Calculated properties

Within the study of adsorption in HSE06+D4 (starting from r2SCAN's structures), the (001) surface of Ba2HfO4 (I4/mmm) is found to have a F adsorption energy (HSE06+D4) of 0.81 eV. Ac₃Sc₂AsS₆ (Cmc2₁) was studied in r2SCAN+rVV10, where its net spin moment equals 0.0 μB per atom. Ti₂Co₂SnTe (I4̄2d) was studied in DD-r2SCANH with spin-orbit coupling, where its smallest vertical gap relative to the band gap Eg, both from DD-r2SCANH equals 0.00 eV. Li₅Zn₂N₃ (R3m) was studied in r²SCAN, where its calculated electronic band gap equals 0.8 eV. Within r2SCAN+U+rVV10, the (001) facet of Cu₃O₄ (C2/c) is found to have a valence band maximum below the vacuum level of 6.8 eV. fcc La (Fm3̄m) was studied in r²SCAN, where its net spin moment equals 0.0 μB per atom. The (112) facet of IrPt₃Si₂ (I4̄2d) was studied in r²SCAN, where its surface energy σ equals 1.9 J/m². The (011) facet of y-Y₂Si₂O₇ was studied in r²SCAN, where its surface energy σ equals 1.2 J/m².